When CaZn10Ga2 (Fmmm) is calculated with DFT-r2SCAN, the closest Zn–Zn contact distance is 2.52 Å, the shortest Zn–Ga bond length is 2.61 Å and the shortest Ca–Zn bond length is 3.14 Å.
When Np4BaO12 (C2/m) is calculated with DFT-r2SCAN, the shortest Np–O bond length is 1.89 Å and the shortest Ba–O bond length is 2.84 Å.
We ran r²SCAN+rVV10 on Am2CuCsS4 (Cmcm) and found that its shortest Cu–S bond length is 2.30 Å, its shortest Am–S bond length is 2.76 Å and its shortest Cs–S bond length is 3.36 Å.
When SnLa2N (Cccm) is calculated with r²SCAN+rVV10, the shortest La–N bond length is 2.34 Å and the shortest La–Sn bond length is 3.26 Å.